DFT results

Compound, Symmetry, Case, Theory, Result
ThRh2B2C, I4/mmm, -, r²SCAN, density of states within about 0.2 eV of the Fermi energy 0.176 states/eV per atom
cubic magnesium cadmium silicide Mg7CdSi4, "P-43m, no. 215", -, SCAN, enthalpy of formation -0.15 eV per atom
tetragonal MgSc2Pd3 intermetallic, "P4/mmm, no. 123", "(101)-oriented surface, 9.3 Å film", optB88-vdW, work function Φ 3.68 eV
VRh, Cmmm, "(100) surface, 14.4 Å film", r²SCAN, work function Φ 4.59 eV
tetragonal francium potassium niobium oxide FrK2NbO4, "I-42m, no. 121", -, PET-MAD-S 1.6 (machine-learned potential), atomic volume 22.2 Å3/atom
hexagonal strontium aluminum antimonide Sr6AlSb2(10-10) surface, "P-62m, no. 189", 14.9 Å film, BLYP, density of states within about 0.2 eV of the Fermi energy 0.641 states/eV per atom
ScClI2, C2/m, "sheet, 2 layers", PET-OMat-S+D3(BJ) (machine-learned potential), cleaving energy 0.19 J/m²
Zn5S2SeTe2, Cm, "(010) surface, 8.1 Å film", r²SCAN, ionization potential 5.86 eV